Computed values

With rev-vdW-DF2//r²SCAN+rVV10, we obtain for the reaction C3H7O* + H2O → iPrOH + OH* at a full inhibitor layer of isopropanol (bound by iPrOH + OH* → C3H7O* + H2O; 5.0 per nm²) on amorphous HfO2 with 6.7 OH per nm² (1.19 nm² cell) (remark: r2SCAN+rVV10 missed its lab check on layers' densities and losses; one patch of a glass that a learned potential made; other bonds change too; the product isn't quite the equation's) a reaction energy (from the separated reactants to the separated products) of 0.06 eV. With rev-vdW-DF2//r²SCAN+rVV10, we obtain for the reaction Mo(cht)(CO)3 → C10H7MoO3* + H* (by C-H scission, on the surface's metal atoms; Mo(cht)(CO)3 = tricarbonyl(cycloheptatriene)molybdenum) at a full inhibitor layer of pyridine (bound by pyridine → C5H4N* + ½ H2; 4.5 per nm²), less one molecule per cell, on pristine TiN(100) (A = 1.78 nm² per cell) (remark: not checked against measurements) a transition-state energy (relative to the separated reactants) of 2.03 eV and a shift of the transition-state energy by the inhibitor (inhibited less uninhibited surface, each at its best site) of 2.19 eV. Calculations on the reaction HfCp(OMe)3 → Hf(OMe)3* + C5H5* (HfCp(OMe)3 = (cyclopentadienyl)trimethoxohafnium) on bare Cu(111) (0.88 nm² cell, gas at 10 Pa) with transition-state theory on rev-vdW-DF2//r²SCAN+rVV10 (remark: this method missed its lab check on sticking probabilities; crowded by its periodic images; the product can fall back, so it assumes a further step that takes 1 s) yield a log10 of the net rate per site in s⁻¹, ignoring competing reactions (250 °C) of -3.6, a log10 of the net rate per site in s⁻¹, ignoring competing reactions (350 °C) of -4.5 and a log10 of the net rate per site in s⁻¹, ignoring competing reactions (450 °C) of -5.7. Calculations on the reaction Hf(NMe2)4 → Hf(NMe2)3* + NMe2* (Hf(NMe2)4 = tetrakis(dimethylamido)hafnium) at a full inhibitor layer of octylphosphonic acid (bound by OctPO3H2 → PC8H18O3* + ½ H2; 5.7 per nm²) on Ru(0001) (clean surface) (surface cell area 1.57 nm², p = 10 Pa) with transition-state theory on rev-vdW-DF2//r²SCAN+rVV10 (remark: not checked against measurements; a structure isn't fully relaxed; a surface atom is drawn up, over an unknown barrier; from a constrained structure, not a true saddle; with estimated vibrations) yield a Arrhenius activation energy of the reaction from the adsorbed state (250 °C) of 7.26 eV, a log10 of the rate constant of the reaction from the adsorbed state in s⁻¹ (250 °C) of -61.3 and a log10 of the reaction probability per collision (250 °C) of -76.5.